When orthorhombic Cs₄NbAlSb₄ in I222 is calculated with HSE06, the computed VBM–CBM gap is 0.70 eV.